crystal; space group; functional; result
ZnSnF4; P1; r2SCAN; "elastic constant C44 6.2 GPa; elastic constant C55 21.5 GPa; elastic constant C66 26.2 GPa; elastic constant C14 3.3 GPa; elastic constant C15 -0.7 GPa; elastic constant C16 2.0 GPa"
NaCuZrS3; Cmcm; r2SCAN; "elastic constant C44 1.4 GPa; elastic constant C55 38.0 GPa; elastic constant C66 19.0 GPa"
Ca2InGa2; Cmmm; r2SCAN; "elastic constant C44 36.8 GPa; elastic constant C55 44.1 GPa; elastic constant C66 43.9 GPa"
Cu4Ga3AlSe8; P1; r2SCAN; "elastic constant C44 28.3 GPa; elastic constant C55 44.0 GPa; elastic constant C66 44.0 GPa; elastic constant C14 -0.5 GPa; elastic constant C15 0.1 GPa; elastic constant C16 0.0 GPa"
EuCo2Ga3; Cmcm; r2SCAN; "elastic constant C11 139 GPa; elastic constant C12 61.3 GPa; elastic constant C13 51.2 GPa; elastic constant C22 152 GPa; elastic constant C23 65.8 GPa; elastic constant C33 201 GPa"
tin(II) sulfate; P-1; r2SCAN+rVV10; "elastic constant C44 8.4 GPa; elastic constant C55 12.3 GPa; elastic constant C66 22.2 GPa; elastic constant C14 -2.3 GPa; elastic constant C15 9.4 GPa; elastic constant C16 -1.5 GPa"
CaMg2Au2Zn2; R-3m; r2SCAN; "elastic constant C11 129 GPa; elastic constant C12 68.6 GPa; elastic constant C13 35.1 GPa; elastic constant C33 65.5 GPa; elastic constant C44 21.7 GPa; elastic constant C14 -0.7 GPa"
Ti4WBi2; I4/mcm; r2SCAN; "elastic constant C11 144 GPa; elastic constant C12 48.2 GPa; elastic constant C13 39.8 GPa; elastic constant C33 149 GPa; elastic constant C44 38.5 GPa; elastic constant C66 57.4 GPa"